DFT results

TaNb3Mn8 (P1)
functional: DFT-r2SCAN
plasma energy ħω_p: 1.85 eV
square root of the mean-square Fermi velocity: 1.59 ×10⁵ m/s
ρ0 × λ: 25.3 ×10⁻¹⁶ Ω m²
ωp,min: 1.62 eV
largest principal value of ωp: 2.22 eV
ρ0λ along the best axis: 19.5 ×10⁻¹⁶ Ω m²

Sr2PtSn6 (Amm2)
functional: DFT-r2SCAN
plasma energy ħω_p: 4.44 eV
square root of the mean-square Fermi velocity: 7.56 ×10⁵ m/s
ρ0 × λ: 20.2 ×10⁻¹⁶ Ω m²
ωp,min: 1.63 eV
largest principal value of ωp: 5.48 eV
ρ0λ along the best axis: 13.7 ×10⁻¹⁶ Ω m²

ordered Mg0.5Zn0.5Ga (Pnma)
functional: DFT-r2SCAN
plasma energy ħω_p: 5.61 eV
square root of the mean-square Fermi velocity: 9.14 ×10⁵ m/s
ρ0 × λ: 15.1 ×10⁻¹⁶ Ω m²
ωp,min: 3.96 eV
largest principal value of ωp: 6.28 eV
ρ0λ along the best axis: 12.2 ×10⁻¹⁶ Ω m²

Ba-Au-Ga compound Ba3Au8Ga3 (C2/m)
functional: DFT-r2SCAN
plasma energy ħω_p: 3.36 eV
square root of the mean-square Fermi velocity: 4.46 ×10⁵ m/s
ρ0 × λ: 21.9 ×10⁻¹⁶ Ω m²
ωp,min: 2.60 eV
largest principal value of ωp: 4.08 eV
ρ0λ along the best axis: 15.2 ×10⁻¹⁶ Ω m²

manganese zirconium niobium oxide (Mn2ZrNbO8) (Cmmm)
functional: r2SCAN+U
plasma energy ħω_p: 2.22 eV
square root of the mean-square Fermi velocity: 3.76 ×10⁵ m/s
ρ0 × λ: 38.0 ×10⁻¹⁶ Ω m²
ωp,min: 0.33 eV
largest principal value of ωp: 3.77 eV
ρ0λ along the best axis: 13.2 ×10⁻¹⁶ Ω m²

W-Ni-Sn compound WNi9Sn2 (P4/mmm)
functional: DFT-r2SCAN
plasma energy ħω_p: 2.55 eV
square root of the mean-square Fermi velocity: 1.81 ×10⁵ m/s
ρ0 × λ: 15.1 ×10⁻¹⁶ Ω m²
ωp,min: 2.08 eV
largest principal value of ωp: 2.76 eV
ρ0λ along the best axis: 13.0 ×10⁻¹⁶ Ω m²

ordered Sr0.75Ca0.25Zn (P4/mmm)
functional: DFT-r2SCAN
plasma energy ħω_p: 4.75 eV
square root of the mean-square Fermi velocity: 5.93 ×10⁵ m/s
ρ0 × λ: 14.7 ×10⁻¹⁶ Ω m²
ωp,min: 4.36 eV
largest principal value of ωp: 4.93 eV
ρ0λ along the best axis: 13.4 ×10⁻¹⁶ Ω m²

zirconium vanadium gallium nitride (Zr2V4Ga3N3) (C2/c)
functional: DFT-r2SCAN
plasma energy ħω_p: 1.55 eV
square root of the mean-square Fermi velocity: 1.60 ×10⁵ m/s
ρ0 × λ: 36.3 ×10⁻¹⁶ Ω m²
ωp,min: 1.01 eV
largest principal value of ωp: 1.78 eV
ρ0λ along the best axis: 25.4 ×10⁻¹⁶ Ω m²